Compound & Space group & Case & Functional & Remark & Result \\
\hline
V$_{3}$Al & Cmmm & (010) slab, 8.5-Å-thick slab & PET-MAD-S 1.6 (machine-learned potential) & - & surface energy 2.15 J/m² \\
CaSn$_{2}$Ge$_{2}$O$_{9}$ & C2 & - & DFT-r2SCAN & doubtful & hole mass (harmonic mean over directions) 4.301 m_e \\
Co$_{2}$PtCu$_{2}$ & Immm & (110) slab, 4.2-Å-thick slab & MACE-MPA-0 (machine-learned potential) & - & surface energy 1.58 J/m² \\
La$_{6}$As$_{2}$P$_{3}$Se & P-1 & neutral hydrogen interstitial (H$_{\mathrm{i}}$), 36-atom cell, μ$_{i}$ = μ$_{i}$(pure element) & DFT-HSE06 & doubtful: it includes the strain energy of another functional's geometry & formation energy 0.26 eV \\
SiO$_{2}$ (silica) & C2/c & tellurium-on-silicon substitution (Te$_{\mathrm{Si}}$) (site 1 of 2), 1 of 12 replaced & DFT-HSE06 & - & mean distance from the doped site to its 4 nearest neighbours 1.953 Å; change in volume per atom 3.018 % \\
Ru$_{2}$CoNi & Pmmm & - & DFT-r2SCAN & - & magnetic moment 0.56 μB per atom \\
MgYRh & Pnma & aluminum-on-magnesium substitution (Al$_{\mathrm{Mg}}$), 1 of 8 replaced & mBEEF & doubtful: it includes the strain energy of another functional's geometry & substitution energy -0.79 eV \\
Ca2LaAl9 & R-3m & Sr substituting for La, 1 in 4 & vdW-DF3-opt2 & doubtful: it includes the strain energy of another functional's geometry & substitution energy 0.74 eV \\
SnHgS$_{2}$ & P-1 & (001) slab, 9.2-Å-thick slab & HSEsol & - & theoretical band gap 0.60 eV \\
CuSO$_{3}$ & C2/m & - & r2SCAN+D3(BJ) & - & lattice constant a 6.405 Å; lattice constant b 6.964 Å; lattice constant c 6.678 Å \\
SrRh$_{6}$Ge$_{3}$Si & P-6m2 & indium-on-silicon substitution (In$_{\mathrm{Si}}$), 1 of 6 replaced & DFT-r2SCAN & - & substitution energy 2.71 eV \\
BeCdSe$_{2}$ & Pmc2$_{1}$ & (010) slab, 7.0-Å-thick slab & DFT-r2SCAN & - & ionization energy 5.77 eV \\
Cd3HgS3Se & Cm & - & r2SCAN+D4 & - & electron effective mass 0.10 electron masses \\
Sc$_{4}$AlInSe$_{2}$ & P2/m & - & DFT (LDA) & doubtful: it includes the strain energy of another functional's geometry & energy of mixing from Sc2InSe and Sc2AlSe in the R-3m structure 7.341 meV/atom \\
Ni$_{2}$Se$_{3}$S & - & neutral antisite selenium on the nickel sublattice (Se$_{\mathrm{Ni}}$) (next to 2 S and 4 Se) in a sheet, 36-atom supercell & rMS-RPBEl & - & theoretical widest gap near the Fermi level 0.243 eV; theoretical gap between filled and empty levels 0.243 eV \\
InCrBF6 & P1 & O substituting for F (site 4 of 6), 16.7% O & optB86b-vdW & - & net spin moment of the cell 3 μB; largest spin moment on one atom 2.986 μB \\
Sc$_{4}$TiN$_{5}$ & I4/mmm & neutral scandium-site vacancy (V$_{\mathrm{Sc}}$) (site 2 of 2), 50-atom supercell & DFT-HSE06 & - & density of states within about 0.4 eV of the Fermi level 0.073 states/eV per atom \\
HfGeO$_{4}$ (hafnium germanate) & I4$_{1}$/a & (101) slab, 13.2-Å-thick slab & DFT-r2SCAN & - & surface energy 1.78 J/m² \\
Mg$_{2}$ScZn & I4/mmm & - & r2SCAN+D3(BJ) & doubtful: it includes the strain energy of another functional's geometry & formation energy -0.20 eV per atom \\
FeCo$_{2}$Pt$_{5}$Ni$_{2}$ & P4/mmm & - & rev-vdW-DF2 & - & density of states within about 0.4 eV of the Fermi level 1.258 states/eV per atom; spin polarisation near the Fermi level -43.63 %; largest spin moment on one atom 2.877 μB \\
CaPd$_{2}$Au$_{4}$ & I4/mmm & - & MACE-MPA-0 (machine-learned potential) & - & elastic constant C44 20.77 GPa; Poisson's ratio (Hill average) 0.372; longitudinal speed of sound in a polycrystal 3.301 km/s; transverse speed of sound in a polycrystal 1.490 km/s; elastic Debye temperature 187.0 K \\
MgNb$_{2}$S$_{4}$ & Pnnm & - & DFT-r2SCAN & doubtful & electron effective mass 0.59 electron masses \\
HfTiSnS6 & - & neutral Ti-on-Hf antisite in a sheet, 36-atom cell & DFT-r2SCAN & doubtful & ionization energy 6.69 eV \\
HfPd2Si2 & I4/mmm & - & PET-MAD-S 1.6 (machine-learned potential) & doubtful: the cell is unstable against strain in DFT & bulk modulus 176 GPa \\
IrNi$_{2}$Sb$_{6}$ & P-31m & - & DFT-r2SCAN & - & density of states within about 0.4 eV of the Fermi level 0.297 states/eV per atom \\
Ga$_{7}$P$_{3}$As$_{4}$ & R3 & cadmium-on-gallium substitution (Cd$_{\mathrm{Ga}}$) (site 3 of 3), 1 of 14 replaced & PBEsol+D3(BJ) & - & theoretical widest gap near the Fermi level 0.945 eV; theoretical gap between filled and empty levels 0.000 eV \\
LaPd$_{2}$GeSb & Cmme & tin-on-germanium substitution (Sn$_{\mathrm{Ge}}$), 1 of 6 replaced & DFT-r2SCAN & - & lattice constant a 6.388 Å; lattice constant b 6.394 Å; lattice constant c 10.46 Å; mean distance from the doped site to its 4 nearest neighbours 2.636 Å; change in volume per atom 1.276 % \\
CdHg$_{4}$ZnS$_{6}$ & Cm & - & HISS & - & theoretical smallest direct gap 1.429 eV \\
ZrNbAlC & P-3m1 & (11-20) slab, 8.0-Å-thick slab & DFT-r2SCAN & - & work function 3.16 eV \\
PtSi$_{2}$ & Pnnm & (001) slab, 12.5-Å-thick slab & DFT-r2SCAN & - & mean distance to the nearest neighbour 2.384 Å; distance between the film's outermost nuclei 11.30 Å; shortest distance between two atoms 2.348 Å \\
Ag2AuVS4 & I-42m & (100) surface, 5.5 Å film & HSEsol+SOC & - & theoretical smallest direct gap 1.960 eV \\
CoNiCu$_{2}$ & P-6m2 & - & DFT (LDA) & - & theoretical band gap 0.00 eV \\